wurtzite AlN with In on 25% of the cation sites, with the dopants filling adjacent basal planes in turn (stress-free, Al36In12N48 cell) was studied in r²SCAN+rVV10, where its longitudinal sound speed along c at open circuit equals 9.30 km/s.
Within r²SCAN+rVV10, wurtzite AlN with Sc on 50% of the cation sites ((0001) film at +1% biaxial strain, one quasi-random Al24Sc24N48 cell) (remark: not checked against measurements) is found to have a longitudinal sound speed along c at open circuit of 7.97 km/s.
wurtzite Al0.67Sc0.33N with Y on 16.7% of the cation sites ((0001) film at 0% biaxial strain, one quasi-random Al24Sc16Y8N48 cell) was studied in DFT (LDA) (remark: not checked against measurements), where its longitudinal sound speed along c at open circuit equals 7.61 km/s.
Within DFT-PBEsol, Mg/Ta co-substituted wurtzite GaN with cation-site fractions of 4.17% Mg and 2.08% Ta (zero external stress, random alloy modelled by one Ga45Mg2TaN48 SQS) (remark: not checked against measurements) is found to have a longitudinal sound speed along c at open circuit of 7.72 km/s.
Ca/Hf co-substituted wurtzite AlN with cation-site fractions of 8.33% Ca and 8.33% Hf ((0001) film, in-plane biaxial strain -1%, a single quasi-random Al40Ca4Hf4N48 configuration) was studied in DFT (LDA) (remark: not checked against measurements), where its longitudinal sound speed along c at open circuit equals 8.87 km/s.
Within r²SCAN+rVV10, Zn/Si co-substituted wurtzite AlN with cation-site fractions of 25% Zn and 25% Si (zero external stress, random alloy modelled by one Al24Zn12Si12N48 SQS) is found to have a longitudinal sound speed along c at open circuit of 10.06 km/s.
wurtzite GaN with Zr on 12.5% of the cation sites and compensating vacancies on 4.17% of the cation sites (stress-free, one quasi-random Ga40Zr6N48 cell) was studied in DFT (LDA) (remark: not checked against measurements), where its longitudinal sound speed along c at open circuit equals 7.01 km/s.
Within DFT (r2SCAN), w-Al0.75Sc0.25N:Gd with Gd at 2.08% of cation sites (zero external stress, random alloy modelled by one Al35Sc12GdN48 SQS) is found to have a longitudinal sound speed along c at open circuit of 9.11 km/s.
Within DFT (r2SCAN), wurtzite GaN with La on 16.7% of the cation sites (stress-free, one quasi-random Ga40La8N48 cell) (remark: not checked against measurements) is found to have a longitudinal sound speed along c at open circuit of 6.84 km/s.
Within DFT-PBEsol, w-Al0.75Sc0.25N:Gd with Gd at 4.17% of cation sites (zero external stress, random alloy modelled by one Al34Sc12Gd2N48 SQS) is found to have a longitudinal sound speed along c at open circuit of 8.50 km/s.
Within DFT (LDA), wurtzite Al0.75Sc0.25N with Hf on 8.33% of the cation sites and C on 8.33% of the anion sites (stress-free, one quasi-random Al32Sc12Hf4C4N44 cell) is found to have a longitudinal sound speed along c at open circuit of 7.92 km/s.
w-ZnO with 4.17% In and 2.08% compensating vacancies on the cation sublattice (zero external stress, random alloy modelled by one Zn45In2O48 SQS) was studied in hybrid DFT (HSE06) (remark: not checked against measurements), where its longitudinal sound speed along c at open circuit equals 5.99 km/s.
Within DFT (r2SCAN), w-AlN:Yb with Yb at 16.7% of cation sites (zero external stress, random alloy modelled by one Al40Yb8N48 SQS) is found to have a longitudinal sound speed along c at open circuit of 8.22 km/s.
Within DFT (r2SCAN), w-GaN:Lu with Lu at 16.7% of cation sites ((0001) film, in-plane biaxial strain +2%, a single quasi-random Ga40Lu8N48 configuration) (remark: not checked against measurements) is found to have a longitudinal sound speed along c at open circuit of 6.48 km/s.
Within DFT-PBEsol, Zn/Hf co-substituted wurtzite Al0.67Sc0.33N with cation-site fractions of 4.17% Zn and 4.17% Hf (zero external stress, random alloy modelled by one Al28Sc16Hf2Zn2N48 SQS) is found to have a longitudinal sound speed along c at open circuit of 7.68 km/s.
Within r²SCAN+rVV10, wurtzite Al0.75Sc0.25N with Ti on 18.8% of the cation sites and compensating vacancies on 6.25% of the cation sites (stress-free, one quasi-random Al24Sc12Ti9N48 cell) is found to have a longitudinal sound speed along c at open circuit of 7.61 km/s.
Within hybrid DFT (HSE06), wurtzite AlN with La on 16.7% of the cation sites (stress-free, one quasi-random Al40La8N48 cell) is found to have a longitudinal sound speed along c at open circuit of 8.72 km/s.
wurtzite AlN with In on 4.17% of the cation sites and La on 4.17% of the cation sites (stress-free, one quasi-random Al44In2La2N48 cell) was studied in DFT (r2SCAN), where its longitudinal sound speed along c at open circuit equals 10.04 km/s.
Within r²SCAN+rVV10, w-AlN:Gd with Gd at 16.7% of cation sites ((0001) film, in-plane biaxial strain -3%, a single quasi-random Al40Gd8N48 configuration) (remark: not checked against measurements) is found to have a longitudinal sound speed along c at open circuit of 8.84 km/s.
Within DFT-PBEsol, wurtzite Al0.75Sc0.25N with O on 6.25% of the anion sites and compensating vacancies on 2.08% of the cation sites ((0001) film at +3% biaxial strain, one quasi-random Al35Sc12N45O3 cell) (remark: not checked against measurements) is found to have a longitudinal sound speed along c at open circuit of 8.34 km/s.
Ca/Nb co-substituted wurtzite GaN with cation-site fractions of 33.3% Ca and 16.7% Nb (zero external stress, random alloy modelled by one Ga24Ca16Nb8N48 SQS) was studied in hybrid DFT (HSE06) (remark: not checked against measurements), where its longitudinal sound speed along c at open circuit equals 4.63 km/s.
Within DFT (r2SCAN), w-Al0.75Sc0.25N:Y with Y at 8.33% of cation sites ((0001) film, in-plane biaxial strain +1%, a single quasi-random Al32Sc12Y4N48 configuration) (remark: not checked against measurements) is found to have a longitudinal sound speed along c at open circuit of 8.59 km/s.
Within DFT (LDA), w-Al0.67Sc0.33N:La with La at 8.33% of cation sites ((0001) film, in-plane biaxial strain -1%, a single quasi-random Al28Sc16La4N48 configuration) (remark: not checked against measurements) is found to have a longitudinal sound speed along c at open circuit of 8.12 km/s.
Within DFT (LDA), w-AlN:Dy with Dy at 16.7% of cation sites (zero external stress, random alloy modelled by one Al40Dy8N48 SQS) is found to have a longitudinal sound speed along c at open circuit of 8.22 km/s.